Calculated properties

| Crystal | Symmetry | experiment | Theory | ΔE_f [eV atom⁻¹] |
|---|---|---|---|---|
| LiZn₅V₅O₁₇(SO₄) | P1, No. 1 | - | r²SCANh | -2.17 |
| SrErPt₄ | F4̄3m, No. 216 | - | DFT-r2SCAN | -1.02 |
| copper metaborate (CuB₂O₄) | P2₁/c, No. 14 | - | DFT-r2SCAN | -2.00 |
| HP-Bi2O3 | P31c | Bi2O3 (P21/c): formation enthalpy = -135.5 kcal/mol, or -1.175 eV/atom | DFT-r2SCAN | -1.25 |
| Li₂AgI₃ | Cmc2₁, No. 36 | - | DFT-HSE06 | -1.05 |
| Y₃ScO₆ | R3̄, No. 148 | - | PBE0 | -3.75 |
| hexagonal CoNiP | P6̄2m, No. 189 | - | DFT-r2SCAN | -0.51 |
| Mo3Cr23Fe2Zn2 | Amm2 | - | DFT-PBEsol | 0.06 |